Calculated properties

| Compound | Symmetry | Case | Method | Remark | Result |
|---|---|---|---|---|---|
| tetragonal Ni4Cu20Be22PbSn | P4mm, tetragonal | - | r²SCAN | - | density 6.76 g/cm³; cohesive energy 4.01 eV/atom; states at Fermi level 0.30 per eV per atom |
| orthorhombic Y3NiSn2 | Pnma, orthorhombic | - | r²SCAN | - | density 6.11 g/cm³; energy above competing phases 5 meV/atom; cohesive energy 4.69 eV/atom; states at Fermi level 0.50 per eV per atom |
| monoclinic Ni6Cu12O | P21/m, monoclinic | - | r²SCAN | - | formation energy -0.02 eV per atom |
| Ti3Hg2B4 | Immm | - | r²SCAN | - | magnetic moment 0.00 μB per atom |
| orthorhombic Ta4V3WSi16 | P222, orthorhombic | - | r²SCAN | - | volume 13.7 Å³ per atom |
| rhombohedral SrHfAs2 | R-3m, rhombohedral | - | r2SCAN+rVV10 | - | shear modulus 52 GPa; Young's modulus 127 GPa |
| trigonal Co3GeSi5 | P3m1, trigonal | - | r²SCAN | - | formation energy -0.32 eV per atom |
| monoclinic La4NiRu2Si | Pm, monoclinic | - | r2SCAN+rVV10 | - | volume 23.6 Å³ per atom |
| trigonal Ti15S28(0001) surface | P312, trigonal | - | r2SCAN+rVV10 | - | work function 5.68 eV |
| Zn2AlSbSe2 | Imm2 | - | G0W0 with spin-orbit coupling | - | computed band gap 1.89 eV |
| cubic antiperovskite Ni3ZnN(100) surface | - | sites: 1 | RPA, on RPBE's structures | - | adsorption energy of H in the RPA -0.48 eV |
| monoclinic Tl2Ga2Se3S | C2/c, monoclinic | - | r²SCAN | - | energy of the cheapest swap of two unlike atoms 2.36 eV |
| In4GaTe5 | Cm | - | r2SCAN+rVV10 | - | shear modulus 14 GPa; Young's modulus 34 GPa |
| B13N11 | C2/m | - | r²SCAN | - | magnetic moment 0.00 μB per atom |
| orthorhombic CsAg2VSeS3 | Ama2, orthorhombic | - | r2SCAN+rVV10 | - | bulk modulus 19 GPa |
| trigonal Ti2Fe3Sb | P-3m1, trigonal | - | GGA-PBEsol | - | volume 13.0 Å³ per atom |
| trigonal Ca2SF2 | P-3m1, trigonal | - | r²SCAN | - | electronic permittivity by r2SCAN 3.17 |
| cubic TlInCl2 | Fm-3m, cubic | - | r2SCAN+rVV10 | - | formation energy -1.08 eV per atom |
| full-Heusler HfMnRh2 | - | - | r²SCAN | - | volume 15.6 Å³ per atom |
| Cd2Re2O7 | Fd-3m | - | r2SCAN+rVV10 | - | bulk modulus 183 GPa |
| hexagonal Sn2Ta3HS6 | P63/mcm, hexagonal | - | r2SCAN+rVV10 | - | magnetic moment 0.00 μB per atom |
| tetragonal BaTiN2 | P4/nmm, tetragonal | - | r²SCAN | - | density 5.54 g/cm³; energy above competing phases -117 meV/atom; cohesive energy 5.59 eV/atom |
| cubic Ni16CoSi7O32 | P-43m, cubic | - | r2SCAN+U | the magnetic order is undecided | magnetic moment 0.20 μB per atom |
| rhombohedral TlPa3O8 | R-3m, rhombohedral | - | r2SCAN+rVV10 | - | shear modulus 52 GPa; Young's modulus 136 GPa |
| Ni2Hf3S6 | P31m | - | r²SCAN | - | shear modulus 52 GPa; Young's modulus 131 GPa |
| monoclinic Gd8RhTa7O30(O2) | C2, monoclinic | - | r²SCAN | - | shear modulus 67 GPa; Young's modulus 177 GPa |
| orthorhombic SrOsAl4 | Pmma, orthorhombic | - | r²SCAN | - | volume 20.2 Å³ per atom |
| monoclinic Sn3GeMo4O16 | Pm, monoclinic | - | r²SCAN | - | magnetic moment 0.00 μB per atom |
| monoclinic barium orthotitanate(010) surface | - | - | r²SCAN | - | surface energy 0.67 J/m² |
| orthorhombic Ga2SiO4F2 | Pnma, orthorhombic | - | r²SCAN | - | formation energy -2.65 eV per atom |
| rhombohedral CsY4Bi3Te2 | R-3m, rhombohedral | - | r2SCAN+rVV10 | - | volume 34.2 Å³ per atom |
| CuGeAsTe | R3m | neutral Te vacancy | r2SCAN+rVV10 | - | change of the net moment by a vacancy 0.00 μB |